Calculated properties

initially clean TiN(100) after adsorption of 11.2 Br atoms per nm², reaction HBr(g) → Br(surface) + 1/2 H2(g), 0.71 nm² cell / RPBE//r²SCAN+rVV10 (remark: not checked against measurements; a rebuilt layer, which a real surface needn't reach) / mean energy change of the reaction on going from zero to this coverage -0.57 eV
amorphous SiO2 with 4.1 OH per nm², B atom (in BCl2; bonded to 2 Cl, and to O of the surface) of the adsorbed product of the step O-H* + BCl3 → O-BCl2* + HCl, coverage 0.69 per nm² / PBEsol ΔSCF on r²SCAN+rVV10 geometries (remark: its lab check passed, but had no case like this; one small patch, and a learned potential made the glass; the surface is metastable, as it has a lower form; the product may have lower forms) / BE(B 1s) relative to E_vac of the surface prior to adsorption (single-line experimental calibration) 199.31 eV
MIM capacitor stack with an amorphous HfO2 dielectric and Ti3AlC(001) electrodes, interface 2 / LAK (remark: one small model of the interface; the same calculation in HSE06 failed its lab check on electron barriers) / p-type Schottky barrier height (Fermi level to oxide VBM) 3.95 eV
gaseous Bi(OH)2, name: dihydroxobismuth / r²SCAN-D4//ωB97X-D3(BJ) (remark: not checked against measurements) / vertical IP 7.87 eV / ionization energy (adiabatic) 7.51 eV / electron affinity (vertical) 0.94 eV / adiabatic electron affinity EA_ad 1.24 eV / first VDE of the corresponding monoanion 1.36 eV
amorphous form of In2O3, In atom (with a share of the trapped electrons; neighbours O at 2.13, 2.19, 2.28 and 2.61 Å; nearest metal In at 3.04 Å; 1.51 Å from the defect) at an O vacancy (charge 0; the missing O was bonded to 3 In; nearest metals In at 1.5 Å, In at 1.8 Å, In at 3.0 Å, In at 3.6 Å and In at 3.7 Å) / HSE06 ΔSCF on r²SCAN geometries (remark: not checked against measurements; a learned potential made the glass) / In 3d chemical shift in binding energy, referenced to the average of all In sites in the defect-free film -0.14 eV
wurtzite GaN [P6_3mc, #186], N self-interstitial, charge +2, spin 1/2, about C1 symmetry, nucleus: N with 1 N at 1.18 Å and 2 Ga at 2.05 Å, part of the defect, 1.18 Å from the atom with the most spin / r²SCAN on HSE06 geometries / C_Q(¹⁴N) 4.43 MHz / Voronoi spin population of the atom 0.253 electrons
gas-phase reaction [Ag(Me-amd)]2 → 2 Ag(Me-amd), Me-amd: N,N'-dimethylacetamidinato / CCSD(T)//PBE0-D3(BJ) (remark: not checked against measurements) / enthalpy change of dissociation at 298 K 319.2 kJ mol⁻¹
AlHCl/Ir(111) / optB88-vdW//rev-vdW-DF2 (remark: the same calculation in rev-vdW-DF2 missed its lab check; a bond is so stretched that an adsorbate may be little more than its pieces) / E_f relative to Al(s) and HCl(g) -3.85 eV
amorphous InGaZnO4 with an areal OH density of 6.9 groups/nm², reaction O-Zr(NEtMe)3* + H2O → O-Zr(NEtMe)2(OH)* + HNEtMe (co-reactant's ligand exchange; following O-H* + Zr(NEtMe)4 → O-Zr(NEtMe)3* + HNEtMe; the grafted Zr is bonded to one O and one OH of the surface), 1.16 nm² cell / RPBE//r²SCAN+rVV10 (remark: r2SCAN+rVV10 missed its lab check on barriers; a barrierless path may exist; a lower path may exist; one patch of a glass that a learned potential made) / barrier height referenced to the adsorbed state 0.24 eV / ΔE‡ measured from the infinitely separated reactants 0.78 eV / backward barrier from the adsorbed products 1.33 eV / overall barrier height, largest energy difference between any state and a later, higher one, counting desorption 0.78 eV
Si–Ge bond oxidation in Si(GeH3)(OH)2-GeH3 (SiGe cluster model) by aqueous HOCl, 3 further explicit waters, etchant at 1 mol/L, multistep oxidation / B3LYP-D4/C-PCM (remark: this method missed its lab check; ωB97M-V's barriers for Ge and SiGe are far above those from measured etch rates) / Gibbs free energy increase at 25 °C between the two points that define the ωB97M-V barrier 68.5 kJ mol⁻¹
N-doped amorphous Ga-Zn-O (one N_O, Ga:Zn = 5:1), at an O site originally bonded to Ga at 1.79 Å, Ga at 1.88 Å, Ga at 1.91 Å / DFT (r2SCAN) (remark: a learned potential made the glass; not checked against measurements, and a related check on crystals missed; one site in one model) / O vacancy filling energy relative to ½N2 (q = 0 empty, q = -1 filled, E_F at the CBM, negative if exothermic) -0.19 eV
gaseous ZnEt2(OH2), name: aquadiethylzinc / binary-encounter-Bethe (BEB) theory on Hartree-Fock orbitals with an ωB97M-V threshold (remark: not checked against measurements) / maximum total electron ionization cross section σ_max 16.7 Å² / position of the maximum in the electron ionisation cross-section 78 eV
β-Ga2O3 [C2/m], Co on Ga's site, charge +1, spin 1/2, on the Ga site with 6 O at a mean 2.00 Å, about Cs symmetry, nucleus: Co with 6 O at 1.84 to 1.95 Å, part of the defect and with the most spin / r²SCAN on HSE06 geometries (remark: not checked against measurements) / C_Q(⁵⁹Co) -106 MHz
clean Mo(110), Hf atom (in C10H9ClHf; bonded to 10 C and Cl, and to 3 Mo of the surface) of reacted HfCp2Cl2 (split into C10H9ClHf (on Mo), H (on Mo) and Cl (on Mo)), coverage 0.89 per nm² / r²SCAN+rVV10 (remark: other products may be lower) / length of the shortest hafnium–carbon bond 2.46 Å / largest bond length d(Hf–C) 2.63 Å / bond distance R(Hf–Cl) 2.73 Å / shortest Hf–Mo_surf bond distance 2.84 Å / max. Hf-Mo bond length (adsorbate-substrate) 3.33 Å / height h above the top non-H atom of the adsorbate-free slab 2.5 Å
Si(100)-2×1 with each dimer capped by one NH2 and one H and all NH2 aligned along one side of the row, etch step (*Si)2(*SiH)Si(NH2) + HF(g) + H2O(g) → (*Si)2(*SiH)SiF + H2O(g) + NH3(g) (HF replacing NH2, with H2O as the proton's relay), 1.18 nm² cell / r²SCAN+rVV10 / ZPE correction to the activation energy from the adsorbed state -0.10 eV / change in zero-point energy from the separated reactants to the transition state 0.09 eV / zero-point vibrational energy (ZPVE) correction to the coadsorption energy of the two unreacted molecules 0.19 eV / zero-point correction ΔE_ZPE to the energy of reaction from isolated reactants to isolated products 0.04 eV
gas-phase reaction Sb(SiMe3)3 + HF → Sb(SiMe3)2F + SiHMe3 / transition-state theory on PBE0-D3(BJ) (remark: not checked against measurements; the barrier from the reactants' complex may be much higher) / log10 of the pseudo-first-order rate constant in s⁻¹ at 100 Pa of co-reactant and 200 °C -17.5 / log10 of the pseudo-first-order rate constant in s⁻¹ at 100 Pa of co-reactant and 300 °C -13.8 / log10 of the pseudo-first-order rate constant in s⁻¹ at 100 Pa of co-reactant and 400 °C -11.2